Computed values

DFT-r2SCAN gives cubic YCu4Fe3O12 (yttrium copper iron oxide) [#204] a magnetization M of 0.37 μB per atom. DFT-r2SCAN gives tetragonal EuZn2Si2 (europium zinc silicide) [#139] a magnetization M of 1.39 μB per atom. r2SCAN+rVV10 predicts that hexagonal SrHgCdF6 (strontium mercury cadmium fluoride) [#190] has a magnetization M of 0.00 μB per atom. r2SCAN+U predicts that SrNdCrO4 [I4mm] (remark: 4f moments left out) has a magnetization M of 0.00 μB per atom. DFT-r2SCAN gives BeMoO4 [F-43m] a magnetization M of 0.00 μB per atom. DFT-r2SCAN predicts that monoclinic Sr2AlUO6 (strontium aluminum uranium oxide) [#14] (remark: the magnetic order is undecided) has a magnetization M of 0.00 μB per atom. r2SCAN+U gives monoclinic Be2MnF6 (beryllium manganese fluoride) [#5] a magnetization M of 0.56 μB per atom. DFT-PBE gives H5B7O8 [C2] a magnetization M of 0.00 μB per atom.